DFT results

Crystal & Symmetry & Functional & Remark & Energy of mixing from BaNb2O6 and SrNb2O6 in the Pbam structure [meV/atom] \\
\hline
BaSrNb4O12 & P2/m & DFT (r2SCAN) & doubtful: the cell and its end members may not have kept one structure & 3.792 \\